{"formula": "LaRe4P12", "sg": "Im-3", "xc": "r2SCAN", "magnetic moment [μB per atom]": 0.27}
{"formula": "tetragonal Mn5Sr2As4F2", "sg": "P-4m2", "xc": "r2SCAN", "magnetisation with spins free to turn [T]": 0.13, "net moment per magnetic atom with spins free to turn [μB]": 0.55}
{"formula": "cubic Ga5Ag7Mg4", "sg": "P-43m", "xc": "PBE", "density [g/cm³]": 6.97, "cohesive energy [eV/atom]": 2.42, "states at Fermi level [per eV per atom]": 0.22}
{"formula": "tetragonal cadmium difluoride", "sg": "I41/amd", "xc": "r2SCAN+D4", "density [g/cm³]": 4.85, "measured": "CdF2 (Fm-3m): density 6.39 g/cm³"}
{"formula": "tetragonal PdCaF4", "sg": "I4/mcm", "xc": "r2SCAN+rVV10", "volume [Å³ per atom]": 13.2}
{"formula": "Sr2NiIrO6", "sg": "Fm-3m", "xc": "PBE", "calculated least direct gap [eV]": 0.45}
{"formula": "orthorhombic PtCeSi2", "sg": "Cmcm", "xc": "PBE", "formation energy [eV per atom]": -0.99}
{"formula": "tetragonal AuCuI2", "sg": "P-42m", "xc": "HSE06", "calculated least direct gap [eV]": 2.76}